Formula & Symmetry & Functional & Remark & Result \\
\hline
InGaAl3N5 & Imm2 & GGA-PBEsol & doubtful & hole eff. mass (directional harmonic avg.) 0.661 mₑ \\
HfLa2CaO6 & R3 & r²SCAN & doubtful & hole eff. mass (directional harmonic avg.) 2.307 mₑ \\
Cd7CaO8 & P3m1 & GGA-PBEsol & doubtful: the gap is so narrow that the bands may be inverted & hole eff. mass (directional harmonic avg.) 0.210 mₑ \\
Ga4PAs2Sb & I-4 & r²SCAN & - & hole eff. mass (directional harmonic avg.) 0.131 mₑ; shear modulus (VRH average) 45.30 GPa; aggregate Young's modulus Y (VRH) 111.9 GPa; c11 113.3 GPa; c12 48.20 GPa \\